Simulation summary

Mg3N2 (space group Ia-3), Ge substituting for N (site 2 of 2), 1 in 16 | DFT (LDA) | total magnetic moment per cell 1 Bohr magnetons | max. atomic spin moment m$_{s}$ 0.634 Bohr magnetons